Relaxed structures from a DFT study of an O vacancy near the interface of amorphous HfO2 on monolayer WSe2

They can include metastable forms and reference structures, such as a clean host or a free molecule. Learned potentials proposed many of the starting structures, and made any amorphous part.

A periodic cell (H8Hf50O103Se32W16), relaxed in HSE06+D3(BJ):
209
Lattice="13.1978 0 0 0 11.4296 0 0 0 20.1295" pbc="T T T"
Se 1.911 0.605 1.637
Se 5.226 0.628 1.616
Se 8.555 0.617 1.604
Se 11.845 0.608 1.623
Se 0.286 3.444 1.63
Se 3.56 3.424 1.649
Se 6.88 3.443 1.6
Se 10.202 3.44 1.616
Se 1.921 6.309 1.626
Se 5.205 6.311 1.596
Se 8.545 6.329 1.586
Se 11.848 6.304 1.607
Se 0.284 9.175 1.617
Se 3.548 9.207 1.616
Se 6.916 9.204 1.594
Se 10.21 9.188 1.605
W 6.888 5.362 3.222
W 10.192 5.359 3.245
W 8.55 8.235 3.24
W 5.228 8.252 3.211
W 1.921 2.492 3.308
W 5.24 2.511 3.283
W 8.536 2.512 3.269
W 11.831 2.5 3.287
W 0.272 5.355 3.274
W 3.566 5.35 3.26
W 1.933 8.223 3.271
W 11.838 8.21 3.261
W 0.277 11.071 3.29
W 3.579 11.087 3.268
W 6.895 11.101 3.25
W 10.194 11.085 3.265
Se 5.234 6.34 4.829
Se 1.934 0.579 4.946
Se 5.253 0.606 4.926
Se 8.538 0.605 4.919
Se 11.826 0.597 4.943
Se 0.265 3.466 4.941
Se 3.588 3.46 4.948
Se 6.887 3.473 4.927
Se 10.175 3.472 4.922
Se 1.917 6.312 4.909
Se 8.532 6.317 4.873
Se 11.819 6.311 4.924
Se 0.28 9.159 4.93
Se 3.599 9.173 4.91
Se 6.883 9.179 4.882
Se 10.189 9.173 4.913
H 5.854 6.817 6.956
H 2.798 5.906 7.164
H 8.544 7.154 7.27
H 0.435 0.457 7.528
O 3.531 6.271 7.674
O 0.176 10.966 7.688
O 1.083 2.156 7.753
O 11.147 2.497 7.799
O 6.17 6.427 7.78
O 8.461 7.818 7.962
Hf 6.217 1.524 8.159
O 2.85 9.489 8.224
O 8.217 1.272 8.347
O 4.191 1.029 8.355
O 13.186 5.133 8.452
O 1.055 7.774 8.527
Hf 12.813 3.253 8.575
O 6.201 10.924 8.636
Hf 4.943 5.028 8.763
O 11.973 8.708 8.922
O 6.052 3.331 9.026
O 10.737 6.441 8.996
Hf 2.512 1.947 9.08
O 3.254 3.884 9.052
Hf 0.657 9.748 9.084
Hf 2.963 7.655 9.16
Hf 4.215 10.536 9.225
Hf 10.048 1.994 9.298
Hf 10.051 8.3 9.318
O 5.005 8.535 9.334
Hf 6.879 7.606 9.43
O 8.874 3.722 9.495
Hf 12.775 6.753 9.555
O 2.176 0.05 9.83
O 9.931 11.191 9.751
O 8.172 9.223 9.882
Hf 7.861 11.272 9.864
O 6.444 5.705 10.1
O 0.924 2.955 10.209
O 4.04 6.074 10.217
O 11.79 1.341 10.316
O 11.41 3.68 10.266
Hf 9.969 5.185 10.524
O 1.654 6.301 10.582
O 2.231 9.084 10.645
O 8.838 7.038 10.689
Hf 7.327 3.231 10.794
O 13.07 10.592 10.906
Hf 2.4 4.402 10.982
O 8.508 1.484 11.061
O 3.322 2.287 11.074
O 13.135 8.029 11.224
O 10.524 8.978 11.243
O 4.419 10.802 11.269
O 11.574 6.093 11.372
Hf 11.176 11.115 11.381
O 6.43 7.911 11.557
O 7.125 10.53 11.678
Hf 12.673 2.654 11.78
Hf 1.691 10.979 11.811
Hf 5.276 6.125 11.884
O 8.848 4.267 11.967
Hf 8.484 8.765 12.062
O 6.346 1.935 12.222
Hf 1.725 7.748 12.154
O 6.374 4.454 12.315
Hf 4.445 1.306 12.352
O 0.918 4.27 12.357
O 3.783 4.764 12.372
O 3.853 7.848 12.418
O 0.808 1.265 12.617
Hf 5.322 9.408 12.577
Hf 11.704 7.654 12.664
O 11.32 1.243 12.763
O 9.412 10.673 12.889
Hf 7.686 0.543 13.104
O 1.386 9.496 13.178
O 2.99 0.186 13.258
O 11.809 3.71 13.305
O 9.749 8.058 13.525
O 0.455 7.083 13.606
O 5.637 11.334 13.593
O 7.171 8.956 13.69
O 11.939 9.51 13.687
O 8.596 2.252 13.773
Hf 7.851 4.212 13.768
O 3.72 2.489 13.925
O 7.993 6.202 14.046
O 5.278 6.308 14.018
Hf 0.042 5.04 14.106
O 11.45 6.183 14.132
Hf 10.561 2.41 14.242
Hf 1.915 1.538 14.419
Hf 4.285 4.371 14.396
O 2.719 5.635 14.582
O 4.835 9.014 14.597
O 0.717 3.119 14.811
Hf 10.266 10.02 14.798
O 6.258 3.852 14.966
Hf 6.665 7.54 15.047
O 9.602 4.258 15.074
Hf 9.754 6.465 15.133
Hf 0.368 9.394 15.074
O 7.728 11.355 15.085
Hf 3.533 7.316 15.25
O 10.257 0.654 15.288
O 1.271 11.251 15.411
Hf 5.67 10.745 15.529
O 2.119 8.625 15.779
O 10.242 8.318 15.944
O 11.969 10.314 16.031
O 11.52 2.608 16.09
O 13.171 5.177 16.123
O 2.329 2.081 16.439
O 7.984 6.888 16.395
O 5.228 7.101 16.374
O 4.258 3.994 16.485
O 6.114 1.142 16.606
O 6.685 9.356 16.581
O 8.164 2.855 16.847
O 12.986 7.999 16.787
O 4.063 11.091 16.785
Hf 8.334 0.775 16.909
Hf 0.265 3.223 16.876
Hf 6.228 3.385 16.981
Hf 11.428 0.576 17.121
O 10.175 5.81 17.075
O 2.991 6.602 17.068
O 9.632 10.591 17.109
Hf 10.112 3.719 17.25
Hf 1.982 0.16 17.376
O 0.115 1.192 17.563
Hf 1.722 8.019 17.828
Hf 10.77 8.912 17.809
Hf 12.42 6.141 17.867
O 9.988 1.672 17.973
Hf 3.25 3.12 18.047
O 6.492 5.135 17.957
O 11.928 4.116 18.134
Hf 4.769 6.464 18.198
O 1.457 3.769 18.333
Hf 8.188 6.413 18.272
O 1.426 9.966 18.286
Hf 5.12 0.51 18.391
O 7.337 0.033 18.502
Hf 7.071 9.416 18.536
O 5.269 2.586 18.587
O 8.871 8.367 18.599
O 11.739 10.549 18.698
O 3.154 1.141 18.756
O 9.018 4.57 18.924
O 0.824 6.628 18.864
O 11.294 7.399 18.891
O 6.481 7.467 18.889
O 3.652 8.069 18.924
H 12.678 10.42 18.909
O 3.677 4.951 19.131
H 4.144 8.896 19.159
O 5.279 10.101 19.156
H 2.764 5.265 19.255
H 8.504 3.989 19.491

A periodic cell (H16Hf100O207Se64W32, charge +2), relaxed in HSE06+D3(BJ):
419
Lattice="13.1978 11.4296 0 -13.1978 11.4296 0 0 0 20.1295" pbc="T T T"
Se -2.833 3.536 1.586
Se -4.519 6.432 1.574
Se -1.202 6.399 1.616
Se -6.166 9.305 1.63
Se -2.861 9.282 1.623
Se 0.418 9.261 1.637
Se 7.031 9.279 1.606
Se 10.334 9.267 1.616
Se -4.523 12.134 1.647
Se -1.23 12.122 1.639
Se 2.04 12.107 1.646
Se 5.342 12.137 1.628
Se 8.692 12.114 1.576
Se 11.995 12.118 1.637
Se -2.884 14.959 1.639
Se 0.396 14.97 1.622
Se 3.674 14.952 1.627
Se 7.006 14.972 1.56
Se -4.545 17.836 1.621
Se -1.234 17.829 1.621
Se 5.314 17.849 1.601
Se 2.038 17.851 1.634
Se 0.418 20.702 1.649
Se 0.445 3.528 1.661
Se 3.696 3.515 1.721
Se 2.061 6.399 1.665
Se 5.323 6.39 1.652
Se -9.521 9.322 1.678
Se 3.676 9.294 1.65
Se -11.131 12.121 1.714
Se -7.852 12.143 1.725
Se -6.203 14.961 1.669
W -2.874 5.449 3.229
W -6.182 5.456 3.199
W 5.354 8.348 3.249
W 7.034 11.192 3.243
W 8.679 14.03 3.21
W -1.234 2.591 3.29
W 0.4 5.446 3.299
W 3.688 5.445 3.325
W -7.842 8.337 3.252
W -4.521 8.321 3.254
W -1.231 8.3 3.277
W 2.06 8.319 3.305
W 8.671 8.326 3.258
W -12.792 11.16 3.333
W -6.153 11.18 3.315
W -2.873 11.172 3.296
W 0.406 11.161 3.305
W 3.702 11.181 3.302
W 10.321 11.175 3.266
W -4.53 14.028 3.315
W -1.241 14.022 3.295
W 2.039 14.013 3.288
W 5.362 14.052 3.253
W -6.188 16.884 3.286
W -2.882 16.88 3.268
W 0.393 16.877 3.276
W 3.681 16.868 3.255
W -1.237 19.731 3.281
W 2.057 19.744 3.308
W 2.054 2.583 3.377
W -9.496 11.171 3.378
W -7.832 14.048 3.362
Se 5.364 17.828 4.839
Se -2.91 3.56 4.896
Se -4.539 6.388 4.861
Se -1.266 6.397 4.933
Se 2.021 6.416 4.946
Se 5.359 6.455 4.883
Se -6.173 9.239 4.922
Se -2.88 9.25 4.933
Se 3.725 9.276 4.945
Se 7.018 9.293 4.898
Se 10.311 9.272 4.926
Se 5.4 12.16 4.918
Se 8.671 12.151 4.895
Se -2.876 14.998 4.946
Se 0.402 14.987 4.939
Se 3.694 14.974 4.911
Se 7.051 14.999 4.853
Se -1.246 17.83 4.939
Se 2.04 17.815 4.917
Se -4.524 17.851 4.903
Se 0.369 3.562 4.973
Se 3.705 3.565 5.022
Se -9.473 9.224 4.971
Se 0.401 9.254 4.953
Se -11.164 12.098 5.02
Se -7.78 12.133 5.014
Se -4.499 12.122 4.964
Se -1.233 12.123 4.956
Se 2.055 12.12 4.958
Se 11.936 12.125 4.954
Se -6.161 15.001 4.989
Se 0.397 20.667 4.963
H -7.327 6.571 7.026
H 5.907 6.616 7.021
H 2.824 5.786 7.156
H 2.843 17.138 7.155
H -4.755 6.996 7.344
O 5.443 14.88 7.262
H -4.751 18.532 7.282
H 0.36 11.807 7.539
H 0.356 0.358 7.555
O 3.547 6.159 7.673
O 0.094 10.895 7.721
O 3.536 17.509 7.709
O 0.117 22.295 7.724
O 0.971 2.114 7.761
O -2.196 2.497 7.816
O 0.984 13.554 7.753
O -2.175 13.866 7.816
O 6.184 6.242 7.87
O -7.03 6.253 7.888
Hf -7.136 12.851 7.87
O -4.84 7.689 8.007
O 8.345 7.781 7.959
Hf 5.979 13.164 8.053
O -10.446 9.41 8.2
O 2.796 9.446 8.173
O -9.151 12.411 8.211
O 4.022 12.424 8.255
O -5.204 12.645 8.331
O 7.984 12.771 8.424
O -0.082 5.057 8.487
O 1.02 7.699 8.537
O -0.129 16.479 8.477
Hf -0.503 3.189 8.604
Hf -0.493 14.601 8.594
O 1.034 19.074 8.572
Hf 4.884 4.906 8.825
Hf 5.013 16.121 8.753
O -1.289 8.636 8.91
O -7.164 11.162 8.894
O 6.024 11.184 8.925
O -1.288 20.055 8.876
O -2.532 6.381 9.007
O -7.272 14.482 9.008
O -2.575 17.837 8.954
O 3.171 3.862 9.119
Hf 2.959 7.631 9.085
Hf 0.604 9.675 9.109
Hf -10.784 13.338 9.062
Hf 2.412 13.35 9.078
Hf 3.015 18.957 9.093
Hf 0.634 21.056 9.097
O -8.178 8.64 9.229
O 5.035 8.609 9.237
O 3.177 15.279 9.213
Hf -3.226 8.235 9.305
Hf -9.166 10.487 9.267
Hf 4.08 10.535 9.259
Hf 9.911 13.431 9.317
Hf -3.234 19.711 9.277
Hf -3.241 13.419 9.352
Hf -0.491 6.705 9.541
Hf -6.442 7.454 9.476
Hf 6.797 7.528 9.464
O -4.435 15.141 9.488
Hf -0.533 18.135 9.504
O 8.785 15.143 9.602
O -3.319 11.155 9.723
O 9.846 11.158 9.691
O 5.821 14.296 9.683
O -5.117 9.163 9.834
O 8.067 9.195 9.841
O -11.085 11.447 9.825
O 2.099 11.433 9.805
Hf -5.346 11.189 9.868
Hf 7.795 11.235 9.871
O 4.214 6.255 10.132
O 4.374 17.741 10.103
O 0.823 2.87 10.225
O 0.8 14.314 10.227
O -6.755 16.811 10.208
O 6.558 16.798 10.223
O -1.515 1.31 10.3
O -1.877 3.64 10.304
O -1.492 12.73 10.326
O -1.939 15.04 10.287
Hf -3.317 16.603 10.489
Hf -3.286 5.17 10.577
O 1.724 6.226 10.594
O 2.248 9.038 10.602
O 1.86 17.65 10.615
O 2.237 20.492 10.629
O -4.402 7.016 10.725
O -4.457 18.448 10.651
Hf -5.967 14.792 10.847
O -0.152 10.562 10.926
O -0.192 21.967 10.907
Hf 2.257 4.298 11.041
O -4.809 12.894 10.966
Hf 7.287 14.765 11.021
O 8.382 12.858 11.07
O -9.968 13.64 11.064
O 3.162 13.567 11.13
Hf 2.301 15.703 11.074
O -0.066 7.992 11.177
O -2.722 8.954 11.219
O -0.059 19.364 11.154
O -2.732 20.375 11.194
O -8.87 10.766 11.307
O 4.287 10.773 11.327
Hf 11.109 11.079 11.342
O -1.704 17.496 11.325
O -1.642 6.075 11.365
Hf -2.052 11.057 11.385
O 6.369 7.841 11.542
O -6.81 7.85 11.558
O -6.114 10.486 11.661
O 7.061 10.487 11.687
Hf -0.625 2.596 11.803
Hf -11.575 10.941 11.832
Hf 1.686 10.99 11.826
Hf -0.609 14.018 11.812
Hf 5.223 6.081 11.936
Hf 5.268 17.495 11.906
O -6.954 13.287 12.01
O -4.492 15.758 11.957
O -4.368 4.351 12.1
Hf 1.723 7.711 12.117
Hf -4.755 8.719 12.068
Hf 8.435 8.73 12.061
Hf 1.744 19.125 12.113
O 3.7 4.77 12.326
O 6.283 13.314 12.273
O 3.767 16.167 12.33
O 0.81 4.193 12.388
Hf -8.837 12.693 12.361
Hf 4.382 12.708 12.41
O 0.806 15.622 12.391
O 3.822 7.814 12.454
O -6.967 15.796 12.502
O 3.829 19.255 12.466
O 0.731 1.222 12.638
Hf -1.507 7.637 12.65
Hf -7.924 9.367 12.593
Hf 5.269 9.376 12.604
O 0.746 12.656 12.65
O 6.302 15.835 12.574
Hf -1.504 19.045 12.633
O -1.943 12.617 12.784
O 11.244 12.623 12.765
O 9.364 10.635 12.87
O -3.843 10.665 12.867
Hf 7.629 11.942 13.117
Hf -5.573 11.95 13.069
O 1.362 9.473 13.156
O 1.33 20.874 13.169
O -1.47 3.674 13.325
O -10.286 11.588 13.288
O 2.937 11.601 13.334
O -1.489 15.105 13.307
O 0.438 7.008 13.546
O -3.462 8.066 13.522
O 0.436 18.403 13.519
O -3.475 19.455 13.487
O -7.6 11.34 13.582
O 5.583 11.289 13.615
O -6.069 8.932 13.681
O 7.123 8.91 13.678
O -1.284 9.507 13.651
O -4.669 13.68 13.692
O -1.288 20.883 13.68
O 8.551 13.672 13.775
Hf -5.379 15.647 13.842
O -9.528 13.906 13.914
O 3.682 13.924 13.947
Hf 7.871 15.656 13.935
Hf -0.038 5.013 14.133
O -5.203 6.227 14.113
O -1.786 6.182 14.13
O 5.238 6.299 14.051
Hf -0.052 16.433 14.123
O -5.244 17.638 14.065
O -1.797 17.6 14.114
O 5.267 17.763 14.058
Hf -2.686 2.366 14.273
Hf -2.711 13.81 14.261
Hf 4.304 4.33 14.4
Hf -11.34 12.957 14.436
Hf 4.348 15.782 14.408
Hf 1.873 12.976 14.455
O 2.731 5.564 14.619
O -8.395 9.024 14.619
O 4.796 8.987 14.629
O 2.777 17.009 14.614
O 0.647 3.097 14.832
Hf -2.956 10.02 14.786
Hf 10.243 10.001 14.78
O 0.638 14.526 14.831
Hf 0.353 9.434 15.046
O -6.935 15.271 15.044
Hf 6.622 7.538 15.088
Hf -6.547 7.553 15.096
O 7.676 11.342 15.099
O -5.52 11.367 15.058
O 6.285 15.317 15.105
O -3.638 15.664 15.081
Hf -3.481 17.896 15.142
Hf 0.339 20.828 15.075
O -3.595 4.238 15.152
Hf -3.449 6.489 15.183
Hf 3.489 7.268 15.278
O -3.037 12.081 15.317
O 10.194 12.053 15.31
Hf 3.524 18.718 15.266
O -11.963 11.233 15.425
O 1.251 11.241 15.433
Hf -7.561 10.752 15.533
Hf 5.623 10.733 15.563
O 2.023 8.553 15.777
O 2.048 19.991 15.769
O -2.991 8.339 15.944
O -3.019 19.748 15.929
O -1.254 10.352 15.975
O -1.269 21.743 16.006
O -1.715 2.572 16.116
O -0.085 5.172 16.148
O -1.726 14.021 16.098
O -0.08 16.601 16.136
O 2.292 2.068 16.443
O -7.985 7.118 16.419
O 5.188 7.077 16.408
O -5.249 18.286 16.416
O 4.25 3.948 16.488
O -5.23 6.883 16.45
O 2.286 13.507 16.457
O 4.256 15.375 16.505
O 6.657 9.34 16.597
O -6.518 9.379 16.587
O -7.109 12.56 16.625
O 6.078 12.548 16.651
O -9.166 11.079 16.798
O 4.018 11.072 16.818
O -0.301 19.436 16.829
Hf 0.225 3.206 16.9
O -0.332 8.021 16.875
Hf -4.881 12.186 16.906
Hf 8.305 12.18 16.934
O -5.053 14.264 16.861
O 8.138 14.26 16.893
Hf 0.226 14.64 16.899
Hf -6.983 14.81 17.049
O -3.014 5.811 17.105
O 2.951 6.593 17.106
O -3.571 10.575 17.141
Hf -1.805 11.993 17.142
Hf 11.394 11.983 17.147
Hf 6.216 14.827 17.092
O -3.036 17.222 17.067
O 2.98 18.036 17.099
O 9.612 10.573 17.158
Hf -3.112 3.699 17.29
Hf -3.113 15.13 17.276
Hf -11.245 11.584 17.393
Hf 1.955 11.588 17.406
O 0.086 1.177 17.583
O 0.08 12.616 17.58
Hf -2.395 8.884 17.818
Hf 1.687 19.435 17.838
Hf -2.424 20.315 17.799
Hf -0.828 6.115 17.923
Hf 1.667 8.007 17.852
Hf -0.818 17.55 17.896
Hf 3.224 3.109 18.049
O -3.236 13.091 17.998
O 9.964 13.082 18.003
O -6.741 16.562 18.013
O 6.462 16.582 18.042
Hf 3.223 14.552 18.062
O -1.297 4.083 18.172
Hf 4.735 6.473 18.241
O -1.302 15.521 18.161
Hf 4.751 17.928 18.247
O 1.436 3.765 18.337
Hf -5.019 6.437 18.33
O 1.388 9.959 18.3
O 1.431 15.209 18.335
Hf -5.035 17.843 18.299
O 1.39 21.383 18.285
Hf -8.101 11.928 18.399
Hf 5.091 11.928 18.426
Hf -6.115 9.436 18.547
O -5.87 11.477 18.521
O 7.317 11.454 18.538
O -4.33 8.379 18.622
O 8.85 8.352 18.604
Hf 7.062 9.412 18.557
O -7.959 13.999 18.631
O -1.436 10.525 18.687
O 11.749 10.51 18.694
O 5.233 14.002 18.659
O -10.072 12.563 18.766
O 3.121 12.571 18.774
O 0.792 6.617 18.899
O -6.724 7.501 18.925
O 6.457 7.47 18.92
H -0.488 10.4 18.87
O -4.2 15.999 18.945
O 0.794 18.048 18.878
O -1.958 18.797 18.913
H -0.503 21.81 18.878
O -4.2 4.572 18.95
O -1.956 7.37 18.95
O 3.601 8.073 18.958
O 3.605 19.52 18.967
O 3.65 16.396 19.135
O 3.654 4.937 19.151
H -9.099 8.917 19.192
H 4.097 8.9 19.181
O -7.917 10.111 19.187
O 5.262 10.09 19.179
H 2.733 16.708 19.235
H 2.738 5.248 19.262
H -4.705 15.424 19.526
H 8.478 15.433 19.525
